DFT results

* SrSnSSe (space group No. 25): HSE06 calculated smallest direct gap 0.666 eV
* Cs$_2$MoOBr$_5$ (space group No. 107): r2SCAN lowest q = 0 optical phonon frequency ν$_{opt}$ (minus sign if imaginary) 10.95 cm-1
* Mn$_2$CoSn intermetallic (space group No. 216), uniaxially strained by +2.4% along [111]: HSE03 calculated band gap 0.0 eV
* Ba2Fe2Rh2As3P (space group C2): r2SCAN lowest q = 0 optical phonon frequency ν$_{opt}$ (minus sign if imaginary) 75.22 cm-1
* rammelsbergite (NiAs$_2$) (space group No. 58): WC (remark: doubtful: it includes the strain energy of another functional's geometry) formation enthalpy -0.3 eV atom⁻¹
* SrPdRuGe2 (space group I-4m2): HISS lowest q = 0 optical phonon frequency ν$_{opt}$ (minus sign if imaginary) 125.3 cm-1
* Cs2Ac2SeS3 (space group Pm), +1.6% uniaxial strain along [100]: r2SCAN average volume per atom 36 Å³ per atom
* K3Ta2PO9 (space group P-3m1): r2SCAN+D3(BJ)-ATM lowest q = 0 optical phonon frequency ν$_{opt}$ (minus sign if imaginary) 158.6 cm-1, average high-frequency dielectric constant 4.671, mean long-wavelength refractive index 2.161, birefringence (n$_e$ − n$_o$) -0.002
* BeAg₂SiS₄ (space group I-42m, #121): HSE06 calculated band gap 2.7 eV
* Na$_3$ClBr$_2$ (space group No. 164), 0.5 GPa: DD-RSH-CAM calculated smallest direct gap 7.494 eV
* NbW$_4$Mo intermetallic (space group No. 156): PET-OMat-S (machine-learned potential) average volume per atom 16 Å³ per atom
* ordered Mg$_{0.2}$Cd$_{0.4}$Hg$_{0.4}$Te (space group No. 160), +1% (0001) biaxial strain: HSE06 calculated smallest direct gap 0.796 eV
* WNiGa intermetallic (space group No. 189): PBEsol lowest q = 0 optical phonon frequency ν$_{opt}$ (minus sign if imaginary) 72.73 cm-1
* ordered Hg$_{0.5}$Cd$_{0.5}$S$_{0.5}$Te$_{0.5}$ (space group No. 160): LDA formation enthalpy -0.3 eV atom⁻¹
* Ga5PN3Sb (space group R3m): PBEsol electronic density of states near the Fermi level (within about 0.2 eV) 0.159 states/eV per atom
* Mg$_3$PdGa$_2$Al$_3$ intermetallic (space group No. 189): r2SCAN room-temperature resistivity 12 μΩ cm
* Mg2STe (space group R3m): LDA (remark: doubtful: it includes the strain energy of another functional's geometry) formation enthalpy -1.1 eV atom⁻¹
* SrCuO$_2$ (strontium copper oxide) (space group No. 63): PBEsol (remark: doubtful) average volume per atom 13 Å³ per atom
* YZnAsO (space group No. 129): PBEsol average volume per atom 17 Å³ per atom
* spinel ZnGa$_2$O$_4$ (space group No. 227), uniaxially strained by -1.5% along [111]: r2SCAN+D3(BJ)-ATM calculated band gap 3.3 eV
* FeSi-type RuSi (space group P213), -2% biaxial strain in the (111) plane: GAM average volume per atom 12 Å³ per atom
* Zn3In2O6 (space group R3m), +3% biaxial strain in the (0001) plane: HSE06 average volume per atom 13 Å³ per atom
* WPd$_2$Ag intermetallic (space group No. 123), -0.75% (001) biaxial strain: PBEsol lowest q = 0 optical phonon frequency ν$_{opt}$ (minus sign if imaginary) 92.55 cm-1
* NbSb4 (space group C2/c): PET-OMat-S (machine-learned potential) lowest q = 0 optical phonon frequency ν$_{opt}$ (minus sign if imaginary) 49.61 cm-1